Calculated properties

With DFT (r2SCAN), we obtain for ScIn3Si4O14 (space group C2, #5) (remark: doubtful: it includes the strain energy of another functional's geometry) an energy relative to the composition-weighted average of In2Si2O7 and Sc2Si2O7 in their C2/m forms of 1.957 meV atom⁻¹.